Simulation summary

We ran WC on MgLiCl2Br (P21/m, #11) and found that its computed min. direct gap is 4.920 eV.
We ran PBEsol+DMFT on hafnium vanadium gallium nitride (HfV3Ga2N2) (P3m1, #156) and found that its largest paramagnetic-state d-shell local moment at long times is 0.462 Bohr magnetons and its maximum short-time (τ = 0) d-shell moment is 1.879 Bohr magnetons.
When a neutral Ge vacancy (site 1 of 7) in Ge7Si5 (Pm) (24-atom cell, Ge-rich) is calculated with MS0 (remark: doubtful: it includes the strain energy of another functional's geometry), the E_form is 3.4 eV.
We ran r2SCAN on a neutral W-site vacancy (v(W)) in vanadium tungsten boride (VW2B2) (P4/mbm, #127) (30-atom cell) and found that its electronic density of states near the Fermi level (within about 0.4 eV) is 0.388 states/eV per atom.